amorphous InGaZnO4, In atom (with a share of the trapped electrons; neighbours O at 2.07, 2.18 and 2.38 Å; nearest metal Ga at 2.81 Å; 4.03 Å from the defect) at an O vacancy holding one H (charge -1; as H on metal; the missing O was bonded to 3 In and 1 Zn; nearest metals In at 2.1 Å, Zn at 2.3 Å, In at 2.5 Å, In at 2.8 Å and Ga at 3.0 Å) by r²SCAN (remark: not checked against measurements; a learned potential made the glass; it may ionize in a larger cell; metals trap two of the electrons, and in HSE06 such forms are almost never as stable as charge +1; includes a lasting rearrangement of the glass; without the cell's charged background, about 0.2 eV higher per unit of positive charge; with the core hole its sign may differ) → In 1s binding energy shift without final-state effects, relative to the In average in the defect-free film 0.16 eV, initial-state chemical shift of the In 1s XPS binding energy from the same atom's defect-free value 0.27 eV